Q: What does r2SCAN ΔSCF on r2SCAN+rVV10 geometries give for an N atom (in C12H31N4W; bonded to C and W; N-C 1.45 Å, N-W 1.76 Å) of reacted W(NtBu)2(NMe2)2 (turned into C12H31N4W (with H from the slab, on O)) on α-quartz SiO2(0001) with 9.7 geminal silanols per nm² (coverage 0.70 per nm²) (remark: not checked against measurements; other products may be lower)?
A: The core-level N 1s binding-energy shift (relative to N bonded to C and W in gaseous W(NtBu)2(NMe2)2) is 0.58 eV, the initial-state part of the N 1s shift (relative to N bonded to C and W in gaseous W(NtBu)2(NMe2)2) is 1.11 eV and the final-state (screening) part of the N 1s shift (relative to N bonded to C and W in gaseous W(NtBu)2(NMe2)2) is -0.53 eV.

Task: estimate the HSE06 ΔSCF on r2SCAN+rVV10 geometries result for an N atom (bonded to 2 C and Ti, and to Si of the surface) of intact adsorbed Ti(NMe2)4 on amorphous Si3N4 with 4.3 NH2 and 4.3 NH per nm² (coverage 0.86 per nm²) (remark: not checked against measurements; one small patch, and a learned potential made the glass; the surface is metastable, as it has a lower form; partly dissociated, with a bond stretched by over 18%; a bond of the surface opens).
Answer: N 1s binding energy minus that of N bonded to 2 C and Ti in gas-phase Ti(NMe2)4 0.63 eV